{"compound": "CoGeSi", "space_group": "Pnma, No. 62", "method": "MACE-MPA-0 (machine-learned potential)", "bulk modulus [GPa]": 128}
{"compound": "SSe2TeZn4", "space_group": "P1, No. 1", "method": "PET-OMat-S (machine-learned potential)", "bulk modulus [GPa]": 53}
{"compound": "Ag2InRh3", "space_group": "P4/mmm, No. 123", "method": "SevenNet-0 (machine-learned potential)", "bulk modulus [GPa]": 163}
{"compound": "Cd2Fe3In", "space_group": "P4/mmm, No. 123", "method": "DFT (PBEsol)", "bulk modulus [GPa]": 115}